Computed values

## Cu3O4 (Ibam)
DFT (r2SCAN) results
dNN(Cu–O): 1.87 Å